First-principles data

Q: What does RPBE give for atomic H adsorbed on the clean TiC(100) surface (θ = 0.82 nm⁻²)?
A: The shortest bond from adsorbate H to surface C is 1.13 Å.